DFT results

ordered BeSe0.5S0.5 in Pmn21 / HSE06 / HSE06 hole complexity factor 1.4 / minimum effective mass of holes over all directions at the HSE06 level 0.25 mₑ / largest eigenvalue of the HSE06 hole effective mass tensor 1.42 mₑ / smallest HSE06 direct gap between the top two valence bands near the band edge 0.26 eV / assured HSE06 complexity factor for holes 1.4 / assured hole density-of-states effective mass (HSE06) 0.64 mₑ
Mg4ZrN4 in P-1 / HSE06 / HSE06 hole complexity factor 2.0 / minimum effective mass of holes over all directions at the HSE06 level 1.62 mₑ / largest eigenvalue of the HSE06 hole effective mass tensor 6.25 mₑ / smallest HSE06 direct gap between the top two valence bands near the band edge 0.15 eV / assured HSE06 complexity factor for holes 2.0 / assured hole density-of-states effective mass (HSE06) 3.59 mₑ